compound  symmetry  system  method  result
La$_2$GaSi$_2$  P4/mbm  on the lattice of Y2GaSi2  r2SCAN  average distance from each atom to its closest neighbor 2.647 Å; La-site bond length averaged over the 15 nearest neighbours 3.274 Å
NbRh  P4/mmm  +1.6% biaxial strain in the (100) plane, other dimensions held  r2SCAN  average distance from each atom to its closest neighbor 2.820 Å; shortest Rh–neighbor distance in the first coordination shell 2.820 Å; maximum distance from Rh to its first-shell neighbors 2.895 Å
Ba$_3$SrTa$_2$O$_9$  P$\bar{3}$m1  +2% biaxial strain in the (0001) plane, other dimensions held  r2SCAN  average distance from each atom to its closest neighbor 2.195 Å; shortest Ba–neighbor distance in the first coordination shell 2.905 Å; maximum distance from Ba to its first-shell neighbors 3.044 Å
TiAlSe  P4/nmm  on the lattice of ZrAlSe  PBEsol  average distance from each atom to its closest neighbor 2.684 Å; Ti-site bond length averaged over the 9 nearest neighbours 2.866 Å
MgNbCu$_4$  F$\bar{4}$3m  on the lattice of MgZrCu4  r2SCAN  average distance from each atom to its closest neighbor 2.616 Å; Nb-site bond length averaged over the 16 nearest neighbours 2.936 Å
MgZn$_7$S$_6$Se$_2$  P3m1  on the lattice of CdZn7S6Se2  r2SCAN  average distance from each atom to its closest neighbor 2.365 Å; Mg-site bond length averaged over the 4 nearest neighbours 2.429 Å
TiO2  Pa-3  on the lattice of GeO2  r2SCAN  average distance from each atom to its closest neighbor 1.918 Å; Ti-site bond length averaged over the 6 nearest neighbours 1.918 Å
alpha-tantalum  -  +2% uniaxial strain along [001], other dimensions held  r2SCAN  average distance from each atom to its closest neighbor 2.881 Å; shortest Ta–neighbor distance in the first coordination shell 2.881 Å; maximum distance from Ta to its first-shell neighbors 2.881 Å
InBNAs  R3m  +4.5% shear strain between [1-100] and [0001]  r2SCAN  average distance from each atom to its closest neighbor 1.835 Å; shortest In–neighbor distance in the first coordination shell 2.168 Å; maximum distance from In to its first-shell neighbors 2.180 Å
SrBi$_2$Ga$_2$O$_7$  R32  on the lattice of SrBi2Al2O7  r2SCAN  average distance from each atom to its closest neighbor 1.926 Å; Ga-site bond length averaged over the 4 nearest neighbours 1.829 Å
RbAuICl  Cm  on the lattice of KAuICl  PBEsol  average distance from each atom to its closest neighbor 2.545 Å; Rb-site bond length averaged over the 6 nearest neighbours 3.348 Å
ordered Ga$_{0.75}$Al$_{0.25}$P  Pmm2  on the lattice of Ga3AlAs4  r2SCAN  average distance from each atom to its closest neighbor 2.453 Å; P-site bond length averaged over the 4 nearest neighbours 2.455 Å
ordered Sn$_{0.4}$Si$_{0.1}$Ge$_{0.5}$  Imm2  -3% biaxial strain in the (010) plane, other dimensions held  r2SCAN  average distance from each atom to its closest neighbor 2.509 Å; shortest Si–neighbor distance in the first coordination shell 2.417 Å; maximum distance from Si to its first-shell neighbors 2.442 Å
CsGeTeS$_2$  P1  on the lattice of CsSnTeS2  r2SCAN  average distance from each atom to its closest neighbor 2.525 Å; mean radius of the first coordination shell around the germanium site 2.499 Å
GaSiSb  P-3m1  on the lattice of GaGeSb  r2SCAN  average distance from each atom to its closest neighbor 2.545 Å; Si-site bond length averaged over the 4 nearest neighbours 2.559 Å
B1 barium oxide  -  +1% biaxial strain in the (001) plane, other dimensions held  r2SCAN  average distance from each atom to its closest neighbor 2.771 Å; shortest O–neighbor distance in the first coordination shell 2.771 Å; maximum distance from O to its first-shell neighbors 2.799 Å